atomic C adsorbed on Mo(321) precovered with 18.9 O per nm², 1.11 nm² cell by rev-vdW-DF2 (remark: the surface itself rearranges; the layer rearranges into a higher form than its reference, and a lower one may exist; the layer has a lower arrangement that the search missed; may include a further rebuilding of the surface) => shortest bond from adsorbate C to surface Mo 2.12 Å